First-principles data

Compound; Symmetry; Case; Method; Result
hexagonal ZnIn₂S₄; P3̄m1, #164; -; r²SCAN+rVV10; bulk modulus 39 GPa
hexagonal LaRh₆Ge₄; P6̄m2, #187; -; r2SCAN; bulk modulus 190 GPa
orthorhombic perovskite CaZrO₃; -; interstitial sodium (Naᵢ); r²SCAN, against HSE06's band edges; "defect's donor level, below the conduction-band bottom 0.21 eV; defect's deepest level, from the nearer band edge 0.21 eV"
orthorhombic SrMg₁₅Se₈S₈; Fmm2, #42; -; r²SCANh; volume 25 Å³/atom